DFT results

stishovite (SiO2) (P42/mnm) by DFT-LDA (remark: doubtful: it includes the strain energy of another functional's geometry) → ΔE (vs. P3221 phase) 1.86 meV/atom
α-quartz GeO2 (No. 152) by GGA-PBE → ΔE (vs. P3221 phase) 0.00 meV/atom